{"formula": "Zr2Ti4NbN7", "sg": "R-3m", "xc": "rSCAN", "electronic density of states near the Fermi level (within about 0.4 eV) [states/eV per atom]": 0.393}